{"compound": "Cu", "space_group": "Fm-3m, #225", "system": "(111) cleavage through a layer of substitutional Ag on Cu sites, 1 Ag per 4 primitive in-plane unit cells (planar density 4.52 × 10¹⁴ cm⁻²), electrically neutral cell, fracture plane between layers initially 2.06 Å apart", "method": "RPBE on rescaled r2SCAN geometries", "remark": "the same calculation in r2SCAN missed its lab check", "segregation energy per Ag atom from the bulk to the relaxed fracture surface (negative for an embrittler) [eV]": -0.47, "relative shift of the relaxed separation work from the pure-crystal value [%]": -14.6}